DFT results

reaction Ru(chd)(CO)* → Ru(chd)* + CO* on Ru(10-11), chd: 1,3-cyclohexadiene / RPBE//rev-vdW-DF2 (remark: the barrier may be far too high, as the path may not begin at the reactant's lowest pose) / Ea from the adsorbed reactant: 0.17 eV
the reaction Ir(acac)(CO)* → Ir(acac)* + CO* on Al/Ir-terminated IrAl(110), acac: acetylacetonate / optB88-vdW//rev-vdW-DF2 (remark: the same calculation in rev-vdW-DF2 missed its lab check; the barrier may be far too high, as the path may not begin at the reactant's lowest pose) / Ea from the adsorbed reactant: 0.63 eV
the reaction O2* → 2 O* on Rh(111) precovered with 4.0 Cl per nm², 1.01 nm² cell / rev-vdW-DF2 (remark: this method missed its lab check on clean surfaces' barriers) / Ea from the adsorbed reactant: 0.19 eV / activation barrier for the back reaction starting from separately adsorbed products: 2.39 eV / TS energy shift, covered minus clean surface, gas-referenced: 0.25 eV
F loss from Ta(NH)F3* to give Ta(NH)F2* and F* on the N-terminated (10-11) facet of epsilon-TaN / r2SCAN+rVV10//rev-vdW-DF2 (remark: the same calculation in rev-vdW-DF2 missed its lab check; an earlier saddle may be higher) / Ea from the adsorbed reactant: 0.45 eV
reaction Ti(C6H6)* → Ti(cyclo[CCHCHCHCHCH])* + H* on Al-terminated γ-TiAl(110) / optB88-vdW//rev-vdW-DF2 (remark: the same calculation in rev-vdW-DF2 missed its lab check) / Ea from the adsorbed reactant: 1.87 eV
reaction Ti(N(CH3)2)* → Ti(CH3NCH2)* + H* on Si-terminated C49-TiSi2(021) (axes a < c < b) / rev-vdW-DF2 (remark: this method missed its lab check; the barrier may be too low, as DFT didn't follow the whole path) / Ea from the adsorbed reactant: 0.99 eV
CH3C(O)O(ads) → CH2C(O)O(ads) + H(ads) on the Mo(110) surface / RPBE//rev-vdW-DF2 / Ea from the adsorbed reactant: 0.81 eV
splitting of chemisorbed CH3NH into adsorbed CH3N and a hydrogen adatom on Al-terminated Al3Ti(110) / RPBE//rev-vdW-DF2 / Ea from the adsorbed reactant: 1.08 eV